PBE gives Mg2Zn3O5 (C2/m, monoclinic) ([010]–[100] shear strain: +1.5%) an energy relative to the unstrained cell of 0.719 meV/atom and a shear stress of 1.545 GPa.
PBE predicts that Sc7InN8 (R-3m, rhombohedral) ([0001]–[1-100] shear strain: +3.38%) has an energy relative to the unstrained cell of 5.132 meV/atom and a shear stress of 4.161 GPa.
rev-vdW-DF2 gives 2H-MoTe2 (P63/mmc, hexagonal) (+1.5% (0001) biaxial strain) an energy relative to the unstrained cell of 4.995 meV/atom and a mean in-plane stress, positive in tension of 2.141 GPa.
PET-OMAD-S (machine-learned potential) predicts that Pt2GeSi (Pmn21, orthorhombic) ([001]–[100] shear strain: +1.2%) has an energy relative to the unstrained cell of 0.572 meV/atom and a shear stress of 1.025 GPa.
PBE gives ZnS (P3m1, trigonal) (-2.4% (0001) biaxial strain) an energy relative to the unstrained cell of 11.51 meV/atom and a mean in-plane stress, positive in tension of -3.681 GPa.
PET-OMAD-S+D3(BJ) (machine-learned potential) gives CuAu-ordered InGaSb2 (-1% (001) biaxial strain) an energy relative to the unstrained cell of 1.278 meV/atom and a mean in-plane stress, positive in tension of -0.673 GPa.
LDA predicts that B2NP (P3m1, trigonal) (+1% (11-20) biaxial strain) has an energy relative to the unstrained cell of 3.231 meV/atom and a mean in-plane stress, positive in tension of 5.952 GPa.
SevenNet-0 (machine-learned potential) gives WO3 (P4/nmm, tetragonal) (-1% (001) biaxial strain) an energy relative to the unstrained cell of 4.229 meV/atom and a mean in-plane stress, positive in tension of -4.663 GPa.